## silicon(IV) oxide [P6_322, no. 182], +0.75% biaxial strain in the (11-20) plane
DFT-PBE results
energy relative to the unstrained cell: 0.985 meV/atom
mean in-plane stress, positive in tension: 1.337 GPa

## Sn2SiC [Cm], on the lattice of Ge2SiC
DFT-PBEsol results
remark: doubtful
density of states within about 0.2 eV of the Fermi level: 0.316 states/eV per atom

## AsGaInP [R3m, no. 160]
PET-OMat-S (machine-learned potential) results
volume: 25 Å³/atom

## AlC6Ta8Ti [P-6m2, no. 187]
DFT-PBE results
lowest optical phonon at the zone centre (negative if imaginary): -80.60 cm⁻¹